Formula; Case; Functional; Remark; Result
SiO₂ (amorphous, surface OH: 4.1 nm⁻²); "band of the O-H stretch of hydrogen-bonded OH bonded to Si (the higher in wavenumber of 2 such; one mode per cell) at the reacting site before the step O-SiHCl2* + H2O → O-SiHCl(OH)* + HCl (earlier: SiHCl3 binds at O-H and loses Cl as HCl), slab model with a cell area of 1.5 nm²"; r²SCAN+rVV10; one small patch, and a learned potential made the glass; "mean length of the stretching bonds 0.975 Å; Cartesian force constant between the bond's two atoms (along the bond) 43.2 eV/Å²; hydrogen-bond length from H to O 1.86 Å"
bare Si(001)-2×1; band of the antisymmetric Si-H stretch of SiH3 bonded to Ge (2 modes per cell) at the reacting site after the step SiH4(g) → SiH3* + H* (at neighbouring atoms of two dimers in one row (bare Ge and bare Ge)), slab model with a cell area of 2.4 nm²; PBEsol; the product may have lower forms; mean length of the stretching bonds 1.497 Å
NH₂/NH-terminated β-Si₃N₄(0001) (6.0 NH₂ nm⁻², 6.0 NH nm⁻²); "band of the antisymmetric N-H stretch of weakly hydrogen-bonded NH2 bonded to Si (4 modes per cell) at the reacting site before the step N-MoF5* + NH3 → N-MoF4(NH2)* + HF (earlier: MoF6 binds at N-H and loses F as HF; one surface proton had also moved), slab model with a cell area of 1.5 nm²"; r²SCAN+rVV10; -; "mean length of the stretching bonds 1.010 Å; Cartesian force constant between the bond's two atoms (along the bond) 42.4 eV/Å²; hydrogen-bond length from H to F or N 2.34 Å"
clean Ge(001)-2×1; band of the antisymmetric Si-H stretch of SiH3 bonded to Si (one mode per cell) at the reacting site after the step Si2H6(g) → Si2H5* + H* (at neighbouring atoms of two dimers in one row (bare Ge and bare Ge)), 2.6 nm² cell; PBEsol; the product may have lower forms; mean length of the stretching bonds 1.500 Å
surface-hydroxylated α-Al₂O₃(0001) with bridge-bonded OH at an areal density of 15.3 nm⁻²; "band of the O-H stretch of hydrogen-bonded OH bonded to two Al (the 3rd highest in wavenumber of 4 such; one mode per cell) at the reacting site before the step O-H* + O-MoF5* → (O)2MoF4* + HF (earlier: MoF6 binds at O-H and loses F as HF), slab model with a cell area of 1.4 nm²"; PBEsol; -; mean length of the stretching bonds 0.983 Å